We ran Boltzmann equation in r2SCAN+U on AgCuO2 [P2/m, #10] and found that its coherence fraction κ_C/κ_L at 300 K (r2SCAN+U, BTE) is 3.38 % and its average phonon linewidth-to-frequency ratio at 300 K from the Boltzmann transport equation with r2SCAN+U is 3.46 %.